Simulation summary

Formula & Space group & System & Method & Result \\
\hline
HfVO4 & P2/c & - & HSE06 & calculated VBM–CBM gap 2.78 eV \\
DyCd & Pm-3m & (100) surface & r2SCAN & γ_surf 1.25 J/m2 \\
AgCdAlTe3 & Cm & - & HSE06 & calculated VBM–CBM gap 1.33 eV \\
CdV2O6 & Pbcn & - & AMSET without the carriers' screening of phonons (r²SCAN's bands fitted to HSE06's, with spin-orbit coupling) & AMSET-calculated electron mobility μ_e at 900 K 0.0 cm2/V·s; maximum n-type power factor at 900 K (AMSET) 1.2 μW/(cm K²); AMSET-predicted Seebeck coefficient α at 900 K for 10¹⁹ cm⁻³ electron doping -589 μV/K; peak dimensionless figure of merit for electron carriers at 900 K with an assumed phonon thermal conductivity κ_ph 0.10; AMSET-calculated n-type mobility at 900 K along the axis with the second-highest mobility 0.0 cm2/V·s; Fröhlich scattering rate for electrons in the pristine material at 900 K 872.3 per ps \\
Ta₃Nb₂B₆ & #65 & - & r2SCAN & net magnetic moment μ 0.00 μB/atom \\
(100) filled skutterudite NaFe₄Sb₁₂ surface & - & - & r2SCAN & γ_surf 0.67 J/m2 \\
Sr₂PtZn₃ & #8 & - & r2SCAN & color coordinate difference a* − b* -7.3 \\
Pt7Cu5 & Pmm2 & (011) surface & r²SCAN+rVV10 & γ_surf 2.12 J/m2 \\
tetragonal strontium nickel molybdate & - & - & HSE06, on the structure from r²SCAN+U & ε_∞ (HSE06) 4.73 \\
ordered Cd₀.₇₅Zn₀.₂₅Se & #215 & - & G0W0 with spin-orbit coupling & calculated VBM–CBM gap 1.73 eV \\
HgNb₆Te₈ & #147 & - & r²SCAN+rVV10 & heat of formation -0.53 eV/atom \\
Y2Ni12As7 & P-6 & - & r²SCAN, from the Fermi surface & average unscreened plasma frequency 1.99 eV \\
thallium vanadium sulfide (Tl₃VS₄) & #217 & - & r2SCAN & heat of formation -0.74 eV/atom \\
(100) Sc₂GeO₅ surface & #15 & - & r²SCAN+rVV10 & γ_surf 1.26 J/m2 \\
ZnTi4N3 & P63/mmc & - & r2SCAN & crystal density 5.53 g/cm3; energy relative to competing phases 26 meV/atom; cohesive energy of the solid 5.87 eV/atom; N(E_F) 0.53 per eV per atom \\
Sc2AsSe & Imma & spin-orbit: if heavy & linear response in r²SCAN & electron-phonon coupling strength 0.29 \\